Compound; Space group; Method; Result
Cu2P2O7; Imm2; r²SCAN; formation energy from the elements -1.77 eV atom⁻¹
F6 Mn1 Ni1; R-3; PBE+U; average volume per atom 12.6 Å³ per atom
Cr3 Li2 S8 V2; P-3m1; r2SCAN+rVV10; magnetization M 0.00 μB/atom
Cs1 Lu1 O2; I-42d; r²SCAN; magnetization M 0.00 μB/atom
barium hafnium sulfide; Pm-3m; GW (G₀W₀@r2SCAN); calculated E_gap 1.80 eV
Ba2 In1 Na1 S4; Ama2; HSE; calculated E_gap 3.53 eV
MgTcO3; R-3; r²SCAN; "D_calc 5.29 g/cc; energy relative to the most stable decomposition products 10 meV/atom; atomisation energy per atom 5.48 eV atom⁻¹"
Li2 O2 Zn1; P-4m2; HSE; formation energy from the elements -1.68 eV atom⁻¹